Computed values

Formula, Symmetry, Case, Method, Remark, Result, expt.
"(Ga, Cl) co-doped anatase TiO2 (1 Ga_Ti + 1 Cl_O in 8 f.u.)", -, "lowest-energy config. found, stress σ = 0, s.g. P1, ideal anatase axes a ≤ b", PBEsol, not checked against measurements, unit-cell dimension a 3.685 Å; lattice constant b 4.294 Å; unit-cell dimension c 9.361 Å; cell volume divided by the number of formula units 37.02 Å^3; maximum deviation from 90° of the angles between lattice vectors 0.4 deg, -
"Al/Ta co-substituted rutile TiO2 (1 Al and 1 Ta per 8 f.u., each replacing one Ti)", -, "lowest-energy configuration found, (101) film coherently strained to SnO2, space group P1, ideal rutile axes", PBEsol, not checked against measurements; for one orientation of the dopants, unit-cell dimension a 4.767 Å; lattice constant b 4.769 Å; unit-cell dimension c 2.925 Å; cell volume divided by the number of formula units 33.18 Å^3; maximum deviation from 90° of the angles between lattice vectors 3.7 deg, -
tetragonal Mo2B, "I4/mcm, #140", -, r²SCAN, the lattice has imaginary phonons at 295 K in one or more functionals, unit cell dimension a 5.538 Å; cell length c 4.750 Å, "a = 5.543, c = 4.735 Å (CuAl2 type)"
Cu3Au-type NbIr3, -, -, r²SCAN, -, unit cell dimension a 3.900 Å, a = 3.89 Å (L1_2)